Simulation summary

Within r²SCAN+rVV10, harmonic, Tb5ZnTe4 (#87) is found to have a lowest phonon among the waves that double the cell (negative if imaginary) by r2SCAN of 35 cm⁻¹, a highest phonon at Γ without the LO shift by r2SCAN of 173 cm⁻¹, a lowest optical phonon at Γ (negative if imaginary) by r2SCAN of 53 cm⁻¹, a mean phonon frequency by r2SCAN of 108 cm⁻¹, a zero-point energy by r2SCAN of 20.1 meV per atom and a ratio of the lowest phonon gap's upper edge to its lower (1 if there is no gap) by r2SCAN of 1.08.

Within r²SCAN+rVV10, harmonic, RuTeSe (#198) is found to have a lowest phonon among the waves that double the cell (negative if imaginary) by r2SCAN of 76 cm⁻¹, a highest phonon at Γ without the LO shift by r2SCAN of 258 cm⁻¹, a lowest optical phonon at Γ (negative if imaginary) by r2SCAN of 117 cm⁻¹, a mean phonon frequency by r2SCAN of 186 cm⁻¹, a zero-point energy by r2SCAN of 34.7 meV per atom and a ratio of the lowest phonon gap's upper edge to its lower (1 if there is no gap) by r2SCAN of 1.